| formula | space group | system | functional | remark | result |
|---|---|---|---|---|---|
| bare Ru(0001) | - | reaction MoCl5 → MoCl4* + Cl* at a full inhibitor layer of pyridine (bound by pyridine → pyridine*; 2.5 per nm²), 1.57 nm² cell, gas at 10 Pa | transition-state theory on r²SCAN+rVV10 | not checked against measurements; includes a rearrangement of the surface; the inhibitors move aside, over an unknown barrier; with estimated vibrations | lg(k_rev/s⁻¹), T = 400 °C 10.3; log10 of the probability of reaction per gas-surface collision at 400 °C 0.0 |
| non-crystalline InGaZnO4 | - | In atom (with a share of the trapped electrons; neighbours O at 2.16, 2.16, 2.21 and 2.28 Å; nearest metal In at 3.07 Å; 2.03 Å from the defect) at an O vacancy (charge 0; the missing O was bonded to 3 In and 1 Ga; nearest metals In at 1.8 Å, In at 2.0 Å, In at 2.2 Å, Ga at 2.4 Å and Ga at 3.3 Å) | LAK ΔSCF on r²SCAN geometries | not checked against measurements; a learned potential made the glass | core-electron binding energy shift ΔCEBE of In 3d from the In mean in the defect-free film -0.34 eV |
| amorphous In-Zn oxide (In:Zn = 1:3) | - | O atom (bonded to 3 In and 1 Zn at 1.92 to 2.38 Å), defect-free, quenched sample 2 | DFT-r2SCAN | such values missed their lab check; a learned potential made the glass | nuclear quadrupole coupling constant C_Q of ¹⁷O -1.53 MHz; quadrupole asymmetry parameter η 0.32 |
| low quartz (silica) | - | iron interstitial, spin magnetic moments of 3 and 2 μB in charge states -1 and -2, respectively, metastable in charge state -2 | HISS | one vibration describes it poorly; such barriers missed their lab check, and real ones can be far lower | classical e⁻ capture barrier (CCD curve crossing, q_initial = -1) 1.23 eV |
| diamond cubic Si | Fd-3m | Cr on Si's site, charge 0, spin 1, about Td symmetry, nucleus: Cr with 4 Si at 2.44 to 2.45 Å, part of the defect and with the most spin | DFT-HSE06 | not checked against measurements; may be spin-contaminated | C_Q(⁵³Cr) 0.00 MHz |
| the gas-phase reaction BiMe2I → BiMe2 + I | - | - | PBE0-D3(BJ) | not checked against measurements | enthalpy of bond dissociation at 298 K 225.3 kJ/mol; reaction entropy at 298 K and 1 bar 124 J/(mol K) |
| cubic molybdenum | No. 229 | [010] step on the (100) surface, unreconstructed, monatomic step, from vicinal (301), terrace width 4.7 Å | DFT-PBEsol | the same calculation in r2SCAN+rVV10 missed its lab check; not converged with the slab's thickness or the k-mesh | step energy per repeat unit along the edge 77 meV; step formation energy β per unit length 24.5 meV/Å |
| amorphous Ta2O5 surface with an OH density of 4.7 nm⁻² | - | reaction [C2H3O2]* + MoO2Cl2 → Cl* + [C2H3O2]MoO2Cl* at a full inhibitor layer of acetic acid (bound by AcOH + OH* → C2H3O2* + H2O; 3.9 per nm²), supercell area 1.27 nm², p_gas = 10 Pa | transition-state theory on optB88-vdW//r²SCAN+rVV10 | not checked against measurements; a lower path may exist; from a constrained structure, not a true saddle; in the adsorbed product the ligand only bridges to the surface; one patch of a glass that a learned potential made; the product can fall back, so it assumes a further step that takes 1 s; the reference layer relaxed to a lower form; the slab has a lower form; the top may be a constrained point on the way into the layer; with estimated vibrations | log10(r_net / s⁻¹) per site at 250 °C, competing reactions neglected -7.3; log10(r_net / s⁻¹) per site at 400 °C, competing reactions neglected -9.0; log10(r_net / s⁻¹) per site at 550 °C, competing reactions neglected -10.1 |
| hydroxylated monoclinic HfO2 (-111) facet with 2.3 terminal OH and 2.3 μ-OH groups per nm² | - | C atom (in C6H15O3Si; bonded to 2 H, O and C; one of 3 alike) of the adsorbed product of the step O-H* + Si(OEt)4 → O-Si(OEt)3* + EtOH, surface concentration Γ = 0.76 nm⁻² | HSE06 ΔSCF on r²SCAN+rVV10 geometries | not checked against measurements; the product may have lower forms | core-level C 1s binding-energy shift (relative to C bonded to 2 H, O and C in gaseous Si(OEt)4) -0.73 eV |
| free pair of neutral magnesium and rubidium atoms | - | energies in the center-of-mass system, collision at zero impact parameter, lowest state found | scalar-relativistic Hartree-Fock | not checked against measurements | closest-approach distance at 1 eV 2.917 Å; closest-approach distance at 3 eV 2.335 Å; closest-approach distance at 10 eV 1.739 Å; closest-approach distance at 30 eV 1.360 Å; closest-approach distance at 100 eV 0.990 Å; closest-approach distance at 300 eV 0.716 Å |
| substitutional Sb at a site 3.1 Å below the W(100) surface | - | - | rev-vdW-DF2 | - | h_Sb above the clean-surface top atomic plane -3.08 Å; distance of Sb from the ideal lattice position 0.01 Å; distance from the antimony atom to its nearest tungsten neighbor 2.77 Å; Bader net atomic charge Q(Sb) -0.17 e; largest atomic displacement in the host lattice 0.09 Å |
| Yb-doped wurtzite GaN with Yb on 16.7% of cation sites | - | 0 GPa, Ga40Yb8N48 quasirandom supercell, single configuration | DFT-HSE06 | not checked against measurements | a-axis lattice parameter 3.281 Å; lattice parameter c 5.240 Å |
| reaction MoI4* + SiH3* → MoI3* + SiH3I* on Si-terminated hexagonal MoSi2(10-11) | - | - | rev-vdW-DF2 | this method puts whole depositions too far uphill; the surface itself rearranges | ΔE_rxn (species adsorbed separately) 0.68 eV |
| decomposition of surface-bound CCHCHCHCO to surface-bound CCHCHCHC and oxygen adatom on Rh(111) | - | - | rev-vdW-DF2 | this method missed its lab check | E_a from the adsorbed reactant 1.38 eV |
| Al(CH3)2Cp adsorbed on Al/Rh-terminated RhAl(110) | - | - | r²SCAN+rVV10//rev-vdW-DF2 | the same calculation in rev-vdW-DF2 missed its lab check | formation energy (against Al(CH3)2Cp(g)) -2.82 eV; formation energy w.r.t. Al(s) + CH4(g) + H2(g) 5.06 eV |
| gaseous AlCl(NH2) | - | name: amidochloroaluminium | CCSD(T)//ωB97X-D3(BJ) | not checked against measurements | VIE 8.31 eV; IE_ad 7.30 eV; VEA 1.31 eV; adiabatic electron affinity EA_ad 1.73 eV; E(neutral) − E(anion) at the anion's equilibrium geometry 2.18 eV |